Simulation summary

formula; case; method; remark; ¹⁷O quadrupole coupling constant (C_Q) [MHz]
amorphous In-Ga-Zn oxide (In:Ga:Zn = 1:3:6); O atom (bonded to 1 In and 3 Zn at 1.89 to 2.23 Å), defect-free, quenched sample 5; r2SCAN with semicore states; "such values missed their lab check; a learned potential made the glass"; -1.14
amorphous oxide of Ga and Zn in the atomic ratio 2:1; O atom (bonded to 2 Ga and 1 Zn at 1.84 to 2.10 Å) (the lower in coupling of 2 such), quenched sample no. 6, free of defects; LAK on r2SCAN geometries; "such values missed their lab check; a learned potential made the glass"; 3.76